Calculated properties

Hf4N3 in R3m, rhombohedral, dilute Sb impurity; PBEsol; solution energy of Sb on the Hf site 1.09 eV; Hf-site substitutional solution enthalpy of Sb at solute saturation 2.08 eV; ΔV per Sb-for-Hf substitution 6.1 Å3